Computed values

DD-r²SCAN predicts that a carbon interstitial defect (Cᵢ) in baddeleyite-type HfO₂ (net spin 1 μB at charge +1 and 0 μB at charge 0) (remark: the host also self-traps holes; such barriers missed their lab check, and real ones can be far lower) has a non-radiative hole-capture barrier by Marcus theory, starting from charge state 0 of 1.08 eV.